Computed values

| compound | space group | functional | result |
|---|---|---|---|
| NbNi4Zn5 | P4/mmm | DFT-r2SCAN | hyperbolic spectral bandwidth Δ(ħω) 0.00 eV; average interband dielectric loss factor ε″ over the 800–2500 nm band 42 |
| C7H5BrN2 | P2_1/c | r2SCAN+rVV10 | number of 2p electrons per carbon atom in filled states 2.7; C 2p-band center vs. VBM (occupied states) -4.99 eV; number of 1s electrons per hydrogen atom in filled states 0.7; H 1s-band center vs. VBM (occupied states) -6.61 eV; number of 2p electrons per nitrogen atom in filled states 3.6; N 2p-band center vs. VBM (occupied states) -4.97 eV |
| La2RhPt7P | Amm2 | DFT-r2SCAN | CIE 1976 lightness 81; a* 1; b* coordinate in CIELAB colour space 5; CIELAB chroma C* 5 |
| ordered Ba0.5Ca0.5Ga | P4/mmm | DFT-r2SCAN | incompressibility 34 GPa |